Computed values

Pd2Cr3, slab cut parallel to the (110) plane, thickness ≈ 8 Å, V substituted for the outermost Cr by HSE06 => work function 4.68 eV
NiMnGe (No. 62), (0 0 1) surface plane, 14.0 Å slab by PBEsol => work function 4.44 eV